Simulation summary

We ran hybrid DFT (HSE06) on the vacancy–Sc complex (V$_{\mathrm{O}}$–Sc$_{\mathrm{Hf}}$) in ferroelectric orthorhombic HfO$_{2}$ (charge +2, spin 1/2, on the O site with 3 Hf at a mean 2.10 Å, about C1 symmetry, nucleus: Hf with 7 O at 2.09 to 2.20 Å, 2.15 Å from the atom with the most spin) (remark: the electron may be partly the host's own; the isotropic part lacks core polarization) and found that its ¹⁷⁷Hf isotropic hyperfine parameter a$_{iso}$ is -19.8 MHz and its dipolar ¹⁷⁷Hf hyperfine coupling constant T (A∥ = a$_{iso}$ + 2T) is -0.80 MHz.